PET-OMat-S+D3(BJ) (machine-learned potential) run on ZrSSe (P3m1) finished: elastic stiffness constant C44 = 15.30 GPa
PET-MAD-S 1.6 (machine-learned potential) run on MgCd₂PAs (P3m1) finished: elastic stiffness constant C44 = 18.90 GPa
PET-OMat-S (machine-learned potential) run on AlWCo₆ (P-6m2) finished: elastic stiffness constant C44 = 76.96 GPa
MACE-MPA-0 (machine-learned potential) run on Cu₂ZnHfO₄ (P-3m1) finished: elastic stiffness constant C44 = 1.49 GPa
PET-OMat-S (machine-learned potential) run on GaAlNP (P3m1) finished: elastic stiffness constant C44 = 51.93 GPa
PET-MAD-S 1.6 (machine-learned potential) run on InAsAl₂P₄ (P3m1) finished: elastic stiffness constant C44 = 30.44 GPa, Voigt-Reuss-Hill Poisson ratio ν_VRH = 0.326, longitudinal wave velocity of the polycrystalline aggregate = 5.585 km s⁻¹, transverse sound velocity v_t of the polycrystalline aggregate = 2.839 km s⁻¹, Debye temperature from elastic constants = 336.9 K
SevenNet-l3i5 (machine-learned potential) run on ordered InGa₀.₅Al₀.₅O₃ (R3) finished: elastic stiffness constant C44 = 70.33 GPa, Voigt-Reuss-Hill Poisson ratio ν_VRH = 0.315, longitudinal wave velocity of the polycrystalline aggregate = 6.756 km s⁻¹, transverse sound velocity v_t of the polycrystalline aggregate = 3.514 km s⁻¹, Debye temperature from elastic constants = 522.5 K
PBE run on fluorite-type cobalt disilicide finished: elastic stiffness constant C44 = 86.68 GPa [measured: C44 = 84 GPa (single crystal, 298 K, ultrasonic)]
PBE run on TaRu₃ (Pm-3m) finished: elastic stiffness constant C44 = 172.4 GPa, Voigt-Reuss-Hill Poisson ratio ν_VRH = 0.298, longitudinal wave velocity of the polycrystalline aggregate = 5.774 km s⁻¹, transverse sound velocity v_t of the polycrystalline aggregate = 3.099 km s⁻¹, Debye temperature from elastic constants = 419.7 K
PET-MAD-S 1.6 (machine-learned potential) run on CdHgZn2S4 (P3m1) finished: elastic stiffness constant C44 = 17.18 GPa, Voigt-Reuss-Hill Poisson ratio ν_VRH = 0.354, longitudinal wave velocity of the polycrystalline aggregate = 4.191 km s⁻¹, transverse sound velocity v_t of the polycrystalline aggregate = 1.992 km s⁻¹, Debye temperature from elastic constants = 236.2 K
MACE-MPA-0 (machine-learned potential) run on ordered In₀.₅GaAl₀.₅O₃ (R3) finished: elastic stiffness constant C44 = 73.67 GPa, Voigt-Reuss-Hill Poisson ratio ν_VRH = 0.300, longitudinal wave velocity of the polycrystalline aggregate = 7.002 km s⁻¹, transverse sound velocity v_t of the polycrystalline aggregate = 3.745 km s⁻¹, Debye temperature from elastic constants = 571.5 K
PBE+D3 run on GeSSe (P3m1) finished: elastic stiffness constant C44 = 9.08 GPa
PBE run on YPbPS (P4/mmm) finished: elastic stiffness constant C44 = 25.79 GPa
EAM (force field) run on TiCu (P3m1) finished: elastic stiffness constant C44 = 36.16 GPa, Voigt-Reuss-Hill Poisson ratio ν_VRH = 0.355, longitudinal wave velocity of the polycrystalline aggregate = 4.882 km s⁻¹, transverse sound velocity v_t of the polycrystalline aggregate = 2.317 km s⁻¹, Debye temperature from elastic constants = 312.8 K [measured: Cu0.5Ti0.5 (alloy, amorphous): Debye temperature = 326 K (calorimetric, melt-spun ribbon, from low-temperature T^3 term, pulse calorimetry); TiCu (amorphous): Poisson's ratio = 0.36 (293 K)]
PET-OMat-S (machine-learned potential) run on aluminum orthoborate (AlBO₃) (R-3c), on the lattice of GaBO3 finished: elastic stiffness constant C44 = 65.03 GPa, Voigt-Reuss-Hill Poisson ratio ν_VRH = 0.210, longitudinal wave velocity of the polycrystalline aggregate = 8.947 km s⁻¹, transverse sound velocity v_t of the polycrystalline aggregate = 5.421 km s⁻¹, Debye temperature from elastic constants = 859.8 K
PET-OMat-S (machine-learned potential) run on BaFe2PbO6 (P4/mmm) finished: elastic stiffness constant C44 = 86.12 GPa, Voigt-Reuss-Hill Poisson ratio ν_VRH = 0.263, longitudinal wave velocity of the polycrystalline aggregate = 5.429 km s⁻¹, transverse sound velocity v_t of the polycrystalline aggregate = 3.080 km s⁻¹, Debye temperature from elastic constants = 438.4 K